First-principles data

[r²SCAN] AlP (F-43m) with Sn on 1.56% of the Al sites (3.8×10²⁰ cm⁻³), periodic array of neutral dopants, at the undoped r2SCAN lattice, no spin-orbit coupling (remark: not checked against measurements): number of free electrons per dopant atom = 1
[r²SCAN+rVV10] (001)-oriented polar orthorhombic Hf₀.₅Zr₀.₅O₂ (space group Pca2_1) between short-circuited titanium-terminated TiN(111) electrodes, 8 cation planes thick, ordered alloy, rock-salt TiN strained to fit the film, abrupt single-domain model, polarization counted from cubic fluorite, with Sc in place of all the outermost cations and 1/2 O removed for each outermost cation at its top interface, polarized toward the top interface (remark: the same calculation in HSE06 missed its lab check; electrons in the film probably pin an interface's barrier; the film became distorted at an interface): conduction-band offset from the electrode Fermi level (P away from the interface) = 0.84 eV, electron SBH at the interface on the head side of the polarization vector = 0.36 eV, p-type SBH (polarization away from the interface) = 3.75 eV, Φ_p (P pointing toward the interface) = 4.24 eV
[HSE] interstitial In near the interface of amorphous Al2O3 on amorphous InGaZn4O7, 4.5 Å into the amorphous Al2O3 from interface 2, bonded to 6 O at charge +3, bonded to 1 Al + 1 O at charge +1 (remark: one site in one model): M_tot (spin) for charge state +2 = 1 Bohr magnetons, shortest bond distance from the In atom, to a neighbouring O, charge state +2 = 2.156 Å, IAO-based partial atomic charge on In at total charge +2 = 0.99 e, maximum on-site spin moment from Hirshfeld partitioning, on In, charge state +2 = 0.44 Bohr magnetons
[harmonic transition-state theory on r²SCAN+rVV10//rev-vdW-DF2] reaction Ni(CH2CHCH)(Cp)* → Ni(Cp)* + CH2CHCH* on Ni/Si-terminated NiSi(010) (axes b < a < c) (remark: the same calculation in rev-vdW-DF2 missed its lab check on barriers): log10 of the reverse reaction rate per site in s⁻¹ at unit coverages and 300 °C = -1.0
[r²SCAN+rVV10//rev-vdW-DF2] SiH₃CH₃* dissociation into SiH₂CH₃* and H* on the Si-terminated (112) surface of tetragonal MoSi₂ with 6.5 preadsorbed Br atoms per nm², supercell area of 1.24 nm² (remark: the same calculation in rev-vdW-DF2 missed its lab check on clean surfaces' barriers; the surface itself rearranges; the layer has a lower arrangement that the search missed; the layer rearranges into a higher form than its reference, and a lower one may exist): E_a from the adsorbed reactant = 1.13 eV
[r²SCAN+rVV10] one Br atom on free-standing monolayer 1H-MoS2 with O in place of one S of the upper face, at the transition state for passing through (remark: bonds of the sheet break open; new bonds form within the sheet): largest harmonic wavenumber from the guest-only partial Hessian (sheet frozen) = 289 cm^-1, ω_harm of the guest (2nd highest mode, fixed sheet) = 178 cm^-1, harmonic wavenumber ν̃ of the 3rd highest guest mode (rigid sheet) = 110 cm^-1
[HSE06 on r²SCAN geometries] amorphous In-Ga-Zn-O (In:Ga:Zn = 3:2:1), In atom (bonded to 6 O; 2.74 Å from the defect) at interstitial H (charge +1; as a hydroxyl; nearest metals Ga at 2.5 Å, In at 2.6 Å, Ga at 2.6 Å, In at 2.7 Å and In at 2.8 Å) (remark: such values missed their lab check, which had only other elements; a learned potential made the glass): quadrupole coupling constant C_Q of ¹¹⁵In = 208 MHz
[B3LYP-D4/C-PCM] the second intermediate in the aqueous cleavage of the Si-N bond of Si(OH)3-NHSi(NH2)3 (a cluster model of silicon nitride) by acid hydrolysis with H3O⁺, 3 further explicit waters, etchant at 1 mol/L, associative path; at this point: adduct: Si–N distance to the leaving group = 2.075 Å
[HSE06 ΔSCF on r²SCAN geometries] 2H-MoS₂, Cl–Ta defect pair (Cl_{S}–Ta_{Mo}), 2H polytype, at the measured lattice, charge 0, atom: Cl with 2 Mo at 2.47 Å, 1 Ta at 2.50 Å and 5 S at 3.17 to 3.19 Å, part of the defect (remark: such values missed their lab check, which had only other elements): Cl 2p core-level shift with respect to Cl_S in the +1 charge state = -0.44 eV
[B3LYP-D4/C-PCM] first intermediate on the O–O-bond-retaining H₂O₂ route for aqueous cleavage of the Ge–O bond of Ge(OH)–OGeOH (cluster model of GeO), 3 further explicit waters, etchant at 1 mol/L, associative path; at this point: adduct: Ge–O distance to the leaving group = 1.894 Å
[r²SCAN] MoP in P-6m2, Pd migration by the vacancy mechanism, on Mo's site, paired with a vacancy of Mo (remark: this method missed its lab check; a structure wasn't relaxed in its final electronic state; an upper bound): E_a for diffusion at constant c_v = 3.65 eV
[TASK] S_O near the a-HfO₂/monolayer MoS₂ interface, within a-HfO₂, 1.4 Å beyond interface 2, first shell of 3 Hf (remark: one site in one model; a metastable level in HSE06; the glass itself may hold the carrier; a nearby site is lower; a lower state of another sort isn't counted; includes a wider rearrangement of the stack; the same calculation in HSE06 missed its lab check): energy separation from the monolayer MoS₂ VBM up to the (+3/+2) transition level = 0.19 eV
[HSE] cubic diamond (C), W at a substitutional site, overall spin moment 1 μB when the defect charge is +1, 2 μB when it is 0: (+1/0) CTL above the VBM = 1.26 eV, (+1/0) CTL below the CBM = 4.04 eV
[PBEsol on HSE06 geometries] amorphous In₃GaZn₂O₈ with an amorphous Al₂O₃ overlayer, C on O's site with added H (charge +7; 0.6 Å into the amorphous In3GaZn2O8 from the interface; nearest its centre are O at 0.9 Å, H at 1.1 Å and C at 1.1 Å) in a stack (remark: atoms' shifts narrowly missed their lab check; one small model of the interface; includes a wider rearrangement of the stack; an unsure alignment; atoms move off their sites): defect-induced Al 2p XPS binding energy shift in the initial-state approximation for the one atom of the lower-valued of 2 types located 3.0 Å from the center of the defect = 0.75 eV, defect-induced initial-state Al 2p binding-energy shift for one atom 3.0 Å from the defect center (higher-valued of 2 site types at that distance) = 0.84 eV, initial-state O 1s BE with the defect minus that without it, for one atom 3.0 Å from the defect center = 1.52 eV, initial-state O 1s BE with the defect minus that without it, for one atom 3.1 Å from the defect center = 1.00 eV, initial-state In 3d BE with the defect minus that without it, for one atom 3.3 Å from the defect center = 1.19 eV, initial-state O 1s BE with the defect minus that without it, for one atom 3.3 Å from the defect center = 0.77 eV
[PBEsol on rescaled r²SCAN geometries] one additional O atom incorporated in an amorphous Mo₂C matrix, one cell, most stable site, distances to neighboring Mo atoms 2.05, 2.06, 2.10 and 2.11 Å, without ZPE correction (remark: not checked against measurements; a most stable site has a host atom moved to another place, and a lower one may have been missed; a learned potential made the glass): energy of solution per solute atom at the most favorable site with respect to gas-phase triplet O₂ = -2.53 eV
[HISS] diamond cubic Si in Fd3̄m, No. 227, S–Te defect pair (S_{Si}–Te_{Si}), overall spin moment 0 μB when the defect charge is +2, 1 μB when it is +1 (remark: such barriers missed their lab check, and real ones can be far lower): Marcus barrier height for electron trapping at the defect with charge +2 = 1.00 eV
[GGA-PBEsol] uncovered (110) face of molybdenum, band of the rock of CH3 bonded to Al (mixed with the Al-C stretch of CH3 bonded to Al; the higher in wavenumber of 2 such; one mode per cell) at the reacting site after the step AlMe2(OiPr) → AlMe(OiPr)* + Me*, 1.1 nm² surface cell (remark: such values missed their lab check in r2SCAN+rVV10; the product may have lower forms): band position (harmonic approximation) = 644 cm^-1
[rev-vdW-DF2] W substituting for Si at the coincidence interface of Si-terminated CoSi2(111) with two sheets of graphene, one solute atom per 1.10 nm², matched at 3:7 surface cells, rotated by 10.9°, graphene strained by 0.1% and 0.1% (remark: not checked against measurements; an idealized interface, with no sites tried inside the graphene): E_seg,min (from a substitutional site in bulk CoSi₂, negative if bound) = -0.20 eV
[r²SCAN] neodymium-doped AlN, rocksalt phase, doping level 4.17% of cation sites, zero pressure, one Al₄₆Nd₂N₄₈ SQS (remark: not checked against measurements): a-axis lattice constant = 4.111 Å
[r²SCAN] amorphous In-Ga oxide (In:Ga = 3:1), O atom (neighbours Ga at 1.86 Å (which has 5 O), Ga at 1.87 Å (5 O), In at 2.18 Å (5 O); 3.97 Å from the defect) at interstitial H (charge -1; as H on metal; nearest metals In at 1.8 Å, In at 1.9 Å, Ga at 2.8 Å, In at 3.1 Å and In at 3.4 Å) (remark: such values missed their lab check; a learned potential made the glass; usually not the lowest form at this charge): ¹⁷O quadrupolar coupling constant C_Q = 5.49 MHz, quadrupole asymmetry parameter η = 0.33
[harmonic transition-state theory on optB88-vdW//rev-vdW-DF2] the reaction SiF2I2* → SiFI2* + F* on Si-terminated Mo5Si3(110) (remark: the same calculation in rev-vdW-DF2 missed its lab check on barriers; the path may rise further; only an estimate, as no saddle converged): log10 of the forward rate constant in s⁻¹ at 200 °C = 11.6, log10 of the forward rate constant in s⁻¹ at 300 °C = 11.7, log10 of the forward rate constant in s⁻¹ at 400 °C = 11.8, log10 of the reverse reaction rate per site in s⁻¹ at unit coverages and 300 °C = 4.3, log10 of the reactive sticking coefficient at 300 °C = -0.4
[HSE06 on r²SCAN geometries] amorphous indium-gallium oxide (1:2 In:Ga), O atom (bonded to 1 In and 2 Ga; to 2 In and 2 Ga without the defect; 2.47 Å from the defect) at interstitial H (charge -1; as a hydroxyl; nearest metals Ga at 2.3 Å, Ga at 2.5 Å, Ga at 2.5 Å, Ga at 2.6 Å and In at 3.0 Å) (remark: such values missed their lab check; a learned potential made the glass; metals trap two of the electrons, and in HSE06 such forms are almost never as stable as charge +1; includes a lasting rearrangement of the glass): ¹⁷O quadrupolar coupling constant C_Q = 4.29 MHz
[rev-vdW-DF2] the reaction CCHCH2CHCCH2CH2CO* → CCHCH2CHCCHCH2CO* + H* on Pt(111): C-H bond length in the transition state (breaking bond) = 1.47 Å, magnitude of the imaginary vibrational wavenumber at the saddle point, slab kept rigid = 906 cm^-1, Q_ads^TS (Bader, net) = -0.19 e, ΔZPE‡ (forward) = -0.17 eV
[rev-vdW-DF2] adlayer of iPr-amd on Al-terminated NiAl(100), 1.49 nm² cell, iPr-amd: N,N'-diisopropylacetamidinate (remark: a forced packing, past saturation): φ (coverage 2.7 nm⁻²) = 1.94 eV, Bader net charge per adsorbed species (mean) at 2.7/nm² = -1.14 e
[LAK on r²SCAN geometries] amorphous In-Ga oxide (In:Ga = 1:5), O atom (bonded to 3 Ga; 2.87 Å from the defect) at interstitial H (charge -1; as H on metal; nearest metals Ga at 1.6 Å, In at 2.3 Å, Ga at 3.0 Å, In at 3.1 Å and Ga at 3.2 Å) (remark: such values missed their lab check; a learned potential made the glass; usually not the lowest form at this charge): ¹⁷O quadrupolar coupling constant C_Q = 4.71 MHz
[HSE] orthorhombic Ta₂Bi₂SrO₉ in Cmc2₁, No. 36, Fe substituting for Ta (remark: may be too deep; this method missed its lab check on levels): 0–0 transition energy for electron capture starting from charge state -1 = 2.79 eV, d_FC (electron capture, initial charge state -1) = 1.54 eV, mean energy of the phonons coupled to electron capture by a center of charge -1 = 74 meV, lower limit on the Huang–Rhys factor for electron capture by a center of charge -1 = 20.8, classical barrier for nonradiative electron capture in the -1 charge state = 0.25 eV, luminescence band maximum for radiative capture of an electron by the defect with charge -1 = 1.25 eV
[HISS] 3C-SiC in F4̄3m, No. 216, B substituting for C, overall spin moment 1 μB when the defect charge is 0, 0 μB when it is -1: offset ΔQ of the potential energy curve minima for charge states 0 and -1 = 0.83 amu^½ Å, maximum atomic displacement between charge states 0 and -1 = 0.08 Å
[harmonic transition-state theory on optB88-vdW//rev-vdW-DF2] reaction Ir(C2H4)2(Cp)* → Ir(C2H4)2* + (Cp)* on Ir(111) precovered with 5.6 NH per nm², supercell area of 1.61 nm² (remark: the same calculation in rev-vdW-DF2 missed its lab check on clean surfaces' barriers; the layer rearranges into a lower form than its reference; counts from the reactant's rearranged layer; the search may have missed a lower arrangement of the layer; a lower path, on which other bonds change too, may exist; the saddle is mainly another motion than the bond's breaking; may be too fast, as any rise to the separated fragments isn't counted): log10 of the forward rate constant in s⁻¹ at 200 °C = -5.7, log10 of the forward rate constant in s⁻¹ at 300 °C = -2.6, log10 of the forward rate constant in s⁻¹ at 400 °C = -0.4
[r²SCAN+rVV10] Pt(MeCp)Me3 adsorbed on Ge(100)-(2×1), with one OH and one H on each dimer, and every OH on the same side of the row, associative (non-dissociative) adsorption at 0.78 nm⁻² (remark: not checked against measurements): adsorption energy (negative if bound) = -0.70 eV
[HSE] tetragonal TiSrO₃ in I4/mcm, No. 140, Ni substituting for Ti, charge -1, spin 1/2, about C1 symmetry, nucleus: O with 1 Ni at 1.92 Å, 1 Ti at 1.92 Å and 4 Sr at 2.66 to 2.79 Å, 1.92 Å from the atom with the most spin (remark: some of the distortion may be the host's own): ¹⁷O A-tensor eigenvalue of smallest magnitude = -5.96 MHz, ¹⁷O HFC principal value A_ii (second largest in magnitude) = -12.0 MHz, ¹⁷O A-tensor eigenvalue of largest magnitude = -12.1 MHz, core-polarisation term of the isotropic ¹⁷O HFCC = -3.06 MHz
[DD-r²SCAN] 2H-AlN, Ca–vacancy defect pair (Ca_{Al}–V_{N}), overall spin moment 1 μB when the defect charge is +1, 0 μB when it is 0: (+1/0) CTL above the VBM = 2.33 eV, (+1/0) CTL below the CBM = 4.32 eV
[HSE06 on r²SCAN geometries] cubic GaAs in F4̄3m, No. 216, P on Ga's site at the Ga core of the 90° Shockley partial, Burgers vector 1/6⟨112⟩, line along ⟨110⟩, glide plane (111), core structure: glide set, with the double-period reconstruction, one defect per 16.0 Å of line (remark: the same calculation in r2SCAN missed its lab check in Si; includes the potential of a charged line, which depends on the cell): defect–dislocation binding energy for q = +2, positive for attraction = 1.81 eV, defect–dislocation binding energy for q = +1, positive for attraction = 1.69 eV